{"compound": "dehydrated amorphous SiO2 with strained, exposed Si sites and 1.4 free OH/nm²", "system": "Cl atom (in AlCl2; bonded to Al; accepting an H bond from O) of reacted AlCl3 (split into AlCl2 (on O) and Cl (on Si)), coverage 0.69 per nm²", "method": "HSE06 ΔSCF on r2SCAN+rVV10 geometries", "remark": "its lab check passed, but had no case like this; one small patch, and a learned potential made the glass; the surface is metastable, as it has a lower form; other products may be lower", "Cl 2p3/2 XPS binding energy referred to the vacuum level of the surface before adsorption and calibrated to a single measured peak [eV]": 205.12}
{"compound": "hexagonal Co", "space_group": "No. 194", "system": "random distribution of interstitial oxygen, 6.2 per 100 lattice sites, begun with parallel moments", "method": "r2SCAN on PBEsol geometries", "remark": "this functional tends to overestimate metals' moments", "g(E_F), electronic density of states per atom at the Fermi level [states/(eV atom)]": 0.74}
{"compound": "InGaZnO4", "space_group": "P2/m", "system": "Al on Ga's site next to a vacancy of Zn, Ga and Zn ordered in rows, charge -1, spin 1/2, about C1 symmetry, nucleus: Ga with 4 O at 1.83 to 1.89 Å, 2.39 Å from the atom with the most spin", "method": "PBEsol on HSE06 geometries", "remark": "this charge is never the stable one; the isotropic part lacks core polarization", "Fermi contact term for ⁶⁹Ga [MHz]": -34.4, "⁶⁹Ga anisotropic hyperfine parameter b (A∥ = a + 2b) [MHz]": 0.75}
{"compound": "Ru", "system": "V_Ru-mediated Pd_Ru diffusion, path: the lowest for long-range travel", "method": "GGA-PBEsol", "remark": "a rival form or path lies close; this method missed its lab check", "migration volume (positive if pressure raises the barrier) [Å^3]": 2.5, "∂E_m/∂ε_biax in the (001) plane, tensile strain positive [meV/%]": -85, "min. dE_m/dε over orientations (uniaxial stress ∥ [100], tensile ε > 0) [meV/%]": -58, "max. dE_m/dε over orientations (uniaxial stress ∥ [100], tensile ε > 0) [meV/%]": 22}